With PBEsol on r²SCAN+rVV10 geometries, we obtain for NaCl-type SrO with 4 Mg substituted for Sr per 16 formula units (single stress-free SQS cell, P1, axes apc ≤ bpc ≤ cpc) (remark: this method missed its lab check) an optical permittivity along a of 3.82, an optical permittivity along b of 3.82 and an optical permittivity along c of 3.82.
With HSE06 ΔSCF on r²SCAN+rVV10 geometries, we obtain for a Cl atom (bonded to Hf, and to In of the surface) of intact adsorbed HfCl4 on bare (110) face of In₀.₅Ga₀.₅As (surface coverage 0.69 nm⁻²) (remark: its lab check passed, but had no case like this; the alloy is an ordered stand-in) a core-level Cl 2p3/2 binding energy (from the vacuum level of the adsorbate-free surface, calibrated to one measured line) of 204.26 eV.
Calculations on SiCl4 adsorbed on Si-terminated CoSi2(111) precovered with 1.3 iPr-amd per nm² (1.49 nm² cell, iPr-amd: N,N'-diisopropylacetamidinate) with rev-vdW-DF2 yield a net Bader charge on the adsorbate of -0.03 e, a work function change on adsorption of 0.14 eV and a highest harmonic wavenumber of the adsorbate of 587 cm-1.
Calculations on a vacancy–Y defect pair (VAl–YAl) in AlN (charge -2, spin 1/2, about Cs symmetry, nucleus: N with 4 Al at 1.87 to 2.23 Å, 2.82 Å from the atom with the most spin) with DD-PBE0 on HSE06 geometries yield an isotropic ¹⁴N hyperfine coupling a of 9.61 MHz, an axial ¹⁴N hyperfine coupling b (A∥ = a + 2b) of 3.19 MHz, a quadrupole coupling eQVzz/h of ¹⁴N of 0.43 MHz and a net spin on the atom (in its Voronoi cell) of 0.059 electrons.
With ωB97M-V//ωB97X-D3(BJ), we obtain for the gas-phase dissociation IrCp(CO)(NCMe)⁻ → Ir(CO)(NCMe)⁻ (rearranged) + Cp (NCMe: acetonitrile) (remark: not checked against measurements; the ion may have a lower form) a dissociation energy at 0 K of 2.32 eV.
With r²SCAN, we obtain for a vacancy–Sc defect pair (VO–ScCe) in fluorite CeO₂ (net charge +1 e) a Bader charge of O (mean over 2 atoms 1.9 Å from the defect's centre) of -1.25 e, a Bader charge of O (one atom 2.0 Å from the defect's centre) of -1.25 e, a Bader charge of O (mean over 3 atoms 2.9 Å from the defect's centre) of -1.21 e, a Bader charge of Ce (mean over 3 atoms 3.1 Å from the defect's centre) of 2.36 e, a Bader charge of O (mean over 4 atoms 3.4 Å from the defect's centre) of -1.22 e and a Bader charge of O (mean over 3 atoms 4.4 Å from the defect's centre) of -1.18 e.
Calculations on a Zn atom (bonded to 4 O at 1.91 to 2.09 Å) in a-Ga-Zn-O (cation ratio Ga:Zn = 2:1) (defect-free, melt-quenched sample 8) with LAK on r²SCAN geometries (remark: such values missed their lab check; a learned potential made the glass) yield a quadrupole coupling C_Q of ⁶⁷Zn of 32.1 MHz.
With LAK on r²SCAN geometries, we obtain for an O atom (bonded to 3 In and 1 Zn; 3.90 Å from the defect) at an O vacancy holding two H (charge 0; as two H on metals; the missing O was bonded to 3 In; nearest metals In at 1.8 Å, In at 2.2 Å, In at 2.3 Å, In at 3.1 Å and In at 3.3 Å) in amorphous In-Zn oxide (In:Zn = 5:1) (remark: such values missed their lab check; a learned potential made the glass; includes a lasting rearrangement of the glass) a quadrupole coupling C_Q of ¹⁷O of -3.92 MHz.
Calculations on a Zr atom (in C11H24N3Zr; bonded to 3 N and 2 C, and to 2 O of the surface) of reacted ZrCp(NMe2)3 (turned into C11H24N3Zr (with H from the slab, on Hf and O)) on HfO₂(001) (monoclinic, hydroxylated, bridging OH at 7.6 nm⁻²) (surface coverage 0.95 nm⁻²) with r²SCAN on r²SCAN+rVV10 geometries (remark: other products may be lower) yield a Bader charge of Zr (ground state) of 2.42 e, a Bader charge of Zr (with the core hole, counting its charge) of 2.30 e and an adsorbate's gain of Bader electrons with the core hole (which overstates the charge transfer) of 0.33.
With PBEsol ΔSCF on HSE06 geometries, we obtain for a Si atom (bonded to 4 O at 1.60 to 1.65 Å; 4.8 Å from the defect's centre; 3.0 Å into the amorphous SiO2 from the interface) at interstitial H (charge +1; 4.8 Å into the amorphous SiO2 from the interface) in a stack of SiO2 on Si0.75Ge0.25(001) strained to Si (remark: atoms' shifts narrowly missed their lab check; one small model of the interface; the alloy is an ordered stand-in; the frozen core made Si's shifts 12% too large in test molecules) a core-level Si 2p binding-energy shift (relative to the same atom without the defect) of 0.62 eV, an initial-state part of the Si 2p shift (relative to the same atom without the defect) of 0.64 eV and a final-state (screening) part of the Si 2p shift (relative to the same atom without the defect) of -0.02 eV.
Calculations on a single Cl atom inserted into amorphous Ru₃₇Ta₃₇N₂₆ (in one cell, at the most stable site, with nearby atoms Ru 2.43, Ta 2.49, Ta 2.52, Ta 2.86, Ta 3.05, Ta 3.11 Å away, without zero-point energy) with PBEsol on rescaled r²SCAN geometries (remark: not checked against measurements; a site's energy may be too low, if the glass itself settled; a most stable site has a host atom moved to another place, and a lower one may have been missed; a learned potential made the glass) yield a solution energy at the most stable site (per atom, from Cl2 gas) of -0.04 eV.
With optB88-vdW//rev-vdW-DF2, we obtain for HCHO adsorbed on Rh(111) precovered with 1.3 hfac per nm² (1.57 nm² cell, hfac: hexafluoroacetylacetonate) (remark: the same calculation in rev-vdW-DF2 missed its lab check on clean surfaces; the clean surface's cell may differ in width) a change in adsorption energy from the clean surface (positive if weaker) of -0.10 eV.
Calculations on an N atom (in a molecule with no bond to the surface; bonded to 2 C and Zr; accepting an H bond from O; one of 3 alike) of intact adsorbed ZrCp(NMe2)3 on α-cristobalite SiO₂(101) slab with single (Q3) silanols at a coverage of 4.9 nm⁻² (surface coverage 0.61 nm⁻²) with r²SCAN on r²SCAN+rVV10 geometries (remark: at best metastable, as a reacted form is lower) yield a Bader charge of N (ground state) of -1.29 e, a Bader charge of N (with the core hole, counting its charge) of -1.20 e, an adsorbate's gain of Bader electrons with the core hole (which overstates the charge transfer) of 0.14 and a range of the initial-state N 1s shifts over the like atoms (highest less lowest) of 0.28 eV.
With PBEsol ΔSCF on r²SCAN+rVV10 geometries, we obtain for an F atom (bonded to Si of the surface; one of 2 alike) of reacted XeF2 (split into Xe (with no bond to the surface) and 2 × F (on Si)) on Si(100)-(2×1), with one NH2 and one H on each dimer, and every NH2 on the same side of the row (coverage 0.85 per nm²) (remark: its lab check passed, but had no case like this; other products may be lower) a core-level F 1s binding energy (from the vacuum level of the adsorbate-free surface, calibrated to one measured line) of 689.81 eV.
With LC-ωPBE-D3(BJ)/SMD//B3LYP-D4, we obtain for the aqueous cleavage of the Si-O bond of Si(OH)F2-OSiH3 (a cluster model of SiO2) by H3PO4 (6 further explicit waters, etchant at 1 mol/L, associative path) (remark: this method missed its lab check) a Gibbs energy barrier at 25 °C (largest rise from the reactants or any minimum reached first) of 53.6 kJ/mol and a log10 of the Eyring rate per bond in s⁻¹ (25 °C, 1 mol/L of etchant) of 3.4.
Calculations on a Ga atom (bonded to 5 O at 1.82 to 2.19 Å) in amorphous In-Ga-Zn oxide (In:Ga:Zn = 5:1:3) (defect-free, quenched sample 6) with r²SCAN with semicore states (remark: such values missed their lab check; a learned potential made the glass) yield a quadrupole coupling C_Q of ⁷¹Ga of 11.7 MHz.
Calculations on a Cd–B defect pair (CdGa–BGa) in GaN (charge -1, C1 symmetry, local vibrational mode: the highest of 7, mainly a stretch of N-B) with RPBE at r²SCAN's lattice yield a harmonic wavenumber of 842 cm-1.
Calculations on the polar dissociation of an isolated Mo(CO)₃(NH₃) molecule to Mo(CO)₂(NH₃)⁻ and CO⁺ by electron impact with CCSD(T)//ωB97X-D3(BJ) (remark: not checked against measurements) yield a thermochemical threshold energy at 0 K of 15.70 eV.
Calculations on the splitting of adsorbed H₂ into 2 adsorbed hydrogen atoms on the ruthenium (0001) surface carrying 9.8 NH species per square nanometer (cell cross-section 1.02 nm^2) with optB88-vdW//rev-vdW-DF2 (remark: the same calculation in rev-vdW-DF2 missed its lab check on clean surfaces' barriers; the layer rearranges into a higher form than its reference, and a lower one may exist; getting through the layer probably has a higher barrier) yield an activation barrier from the adsorbed reactant of 0.26 eV, a reverse activation barrier from the separately adsorbed products of 0.36 eV and an energy of the transition state relative to the gas-phase reactant of 0.14 eV.
Calculations on Ga on Si's site next to a vacancy of Ge in zinc-blende SiGe in F-43m (an ordered alloy, net spin 1 μB at charge 0 and 2 μB at charge -1) with r²SCAN (remark: the same atoms are lower as another defect; the spin is unsure; such energies were too low in their lab check) yield a vertical emission energy if radiative (electron capture at charge 0) of 0.39 eV, a vertical photoionization energy (electron release from charge -1) of 0.55 eV, a vertical emission energy if radiative (hole capture at charge -1) of 0.22 eV and a vertical photoionization energy (hole release from charge 0) of 0.38 eV.
With r²SCAN on HSE06 geometries, we obtain for Be substituting for Al (BeAl) in corundum (Al₂O₃) (charge 0, spin 1/2, about C1 symmetry, nucleus: O with 4 Al at 1.87 to 2.03 Å, 2.46 Å from the atom with the most spin) (remark: in a test radical the isotropic part was over 25% off the all-electron value) an isotropic ¹⁷O hyperfine coupling a of -25.9 MHz and an axial ¹⁷O hyperfine coupling b (A∥ = a + 2b) of -26.0 MHz.
Calculations on the aqueous equilibrium [Mo(OH)4(H2O)2] + H3PO4 ⇌ [MoO(HPO4)(H2O)4] + H2O (ligand, in any protonation state: phosphate) with r²SCAN-D4/SMD//B3LYP-D4 with no outer waters (remark: not checked against measurements, and ωB97M-V/SMD's mean absolute error on binding constants is 9.3 log units) yield a log10 of the equilibrium constant at 25 °C of 3.1.
Calculations on a Ga atom (in Cl2Ga; bonded to 2 Cl, and to Ta of the surface) of reacted GaCl3 (split into Cl2Ga (on Ta) and Cl (on Ta)) on TaN(100) (cubic, clean, distorted) (surface coverage 0.65 nm⁻²) with r²SCAN ΔSCF on r²SCAN+rVV10 geometries (remark: its lab check passed, but had no case like this; the thin slab distorts; the surface is metastable, as it has a lower form; the slab is probably too thin, so it may be 0.4 eV off; its calibration, in a metal, may not carry over; other products may be lower) yield a core-level Ga 2p3/2 binding energy (from the Fermi level, calibrated to one measured line) of 1116.96 eV.
Calculations on the reaction Co(tmeda)Cl2* + AlH3* → Co(tmeda)Cl* + AlH3Cl* on Co(0001) (tmeda: tetramethylethylenediamine) with RPBE//rev-vdW-DF2 (remark: this method puts whole depositions too far uphill; a bond is so stretched that an adsorbate may be little more than its pieces; a pose with a barely broken bond is lower) yield a reaction energy (each species adsorbed separately) of -1.18 eV.
With r²SCAN on HSE06 geometries, we obtain for Pt on Ga's site in β-Ga2O3 in C2/m (charge 0, spin 1/2, on the Ga site with 6 O at a mean 2.00 Å, about C1 symmetry, nucleus: Ga with 6 O at 1.94 to 2.06 Å, 3.1 Å from the atom with the most spin) (remark: the isotropic part lacks core polarization; in a test radical the isotropic part was over 25% off the all-electron value) an isotropic ⁶⁹Ga hyperfine coupling a of -15.8 MHz and an axial ⁶⁹Ga hyperfine coupling b (A∥ = a + 2b) of 0.51 MHz.
Calculations on Zr on Y's site next to interstitial H in cubic Y2O3 in Ia-3 (charge -1, spin 1/2, on the Y site with 6 O at a mean 2.28 Å, about C1 symmetry, nucleus: Zr with 6 O at 2.15 to 2.26 Å, part of the defect and with the most spin) with PBEsol on HSE06 geometries (remark: hardly checked against measurements for such a metal; the orbital term is left out, and may be large; the isotropic part lacks core polarization) yield an axial ⁹¹Zr hyperfine coupling b (A∥ = a + 2b) of -10.1 MHz.
With r²SCAN, we obtain for an O atom (bonded to 3 In; to 4 In without the defect; 3.11 Å from the defect) at an O vacancy (charge 0; the missing O was bonded to 3 In and 1 Ga; nearest metals Ga at 1.7 Å, In at 1.9 Å, In at 2.4 Å, In at 2.9 Å and In at 3.5 Å) in a-InGaZnO (In:Ga:Zn = 10:1:1) (remark: not checked against measurements; a learned potential made the glass; with the core hole its sign may differ) an initial-state O 1s binding-energy shift (relative to its element's mean in the defect-free film) of 0.07 eV and an initial-state O 1s binding-energy shift (relative to the same atom without the defect) of 0.00 eV.
Calculations on a Sr–La defect pair (SrHf–LaZr) in ordered Hf₀.₅Zr₀.₅O₂ in Pc (polar orthorhombic phase, Hf and Zr in alternate (001) planes, charge 0, spin 1/2, about C1 symmetry, nucleus: O with 2 Zr at 2.14 to 2.20 Å, 1 Hf at 2.23 Å and 1 O at 2.26 Å, with the most spin) with r²SCAN on HSE06 geometries (remark: the defect's images may have set the spin's place; in a test radical the isotropic part was over 25% off the all-electron value) yield an isotropic ¹⁷O hyperfine coupling a of -79.7 MHz and an axial ¹⁷O hyperfine coupling b (A∥ = a + 2b) of -78.3 MHz.
Calculations on a Si vacancy with added 2 H near the interface of nitrided SiO2 on 4H-SiC(11-20) (interface 1, depth 2.2 Å on the 4H-SiC side) with HISS (remark: one site in one model; the defect moves or rebonds away from this site; includes a wider rearrangement of the stack; a broken-symmetry spin state; not checked against measurements) yield a passivation reaction energy (negative if exothermic) exchanging atoms with H2 molecules (Fermi level at mid-gap of 4H-SiC) of -3.51 eV.
Calculations on gaseous Hf(NHMe)(NMe2)2 (name: bis(dimethylamido)(methylamido)hafnium) with ωB97M-V//ωB97X-D3(BJ) (remark: not checked against measurements) yield an adiabatic ionization energy of 5.30 eV.
Calculations on C on Ga's site with added H near the interface of Al2O3 on GaN(0001) (5.9 Å into the GaN from interface 1, the Ga face, (0001), of GaN against Al2O3) with HSE06 (remark: one site in one model; the passivant doesn't stay bonded at the defect; this method missed its lab check) yield a transition level above valence band of GaN (+2/0) of 2.19 eV.
With harmonic transition-state theory on optB88-vdW//rev-vdW-DF2, we obtain for the reaction IrCp(CO)2* → Ir(cyclo[CCHCHCHCH])(CO)2* + H* on Ir(211) precovered with 7.7 CO per nm² (1.82 nm² cell) (remark: the same calculation in rev-vdW-DF2 missed its lab check on clean surfaces' barriers; an adsorbate's ring lies on the surface, and has nearly left its metal; an adsorbed state may be short-lived; may be too fast, as any rise to the separated fragments isn't counted) a log10 of the forward rate constant in s⁻¹ (200 °C) of 5.0, a log10 of the forward rate constant in s⁻¹ (300 °C) of 6.5 and a log10 of the forward rate constant in s⁻¹ (400 °C) of 7.6.